DFT results

We ran r2SCAN on the Sr-Ga compound SrGa4 (I4/mmm, no. 139) and found that its density is 5.82 g/cm³, its energy above competing phases is -52 meV/atom, its cohesive energy is 3.11 eV/atom and its states at Fermi level is 0.18 per eV per atom.
When uranium molybdenum oxide (UMoO5) (P222_1, no. 17) is calculated with r2SCAN+rVV10, the magnetic moment is 0.0 μB per atom.